Calculations on ZnSc4N3 (P63/mmc) with r²SCAN yield an electron occupation of the 3d subshell per zinc atom of 10, a barycentre of the filled part of the Zn 3d band referenced to the Fermi energy of -6.89 eV, an electron occupation of the 3d subshell per scandium atom of 1.6, a barycentre of the filled part of the Sc 3d band referenced to the Fermi energy of -3.04 eV, an electron occupation of the 2p subshell per nitrogen atom of 4.3 and a barycentre of the filled part of the N 2p band referenced to the Fermi energy of -3.86 eV.
Calculations on CaLa2BiO6 (R3, #146) with r²SCAN yield an electron occupation of the 6p subshell per bismuth atom of 1.2, a band center ε_6p − E_VBM of occupied Bi states of -4.42 eV, an electron occupation of the 2p subshell per oxygen atom of 4.9 and a band center ε_2p − E_VBM of occupied O states of -2.60 eV.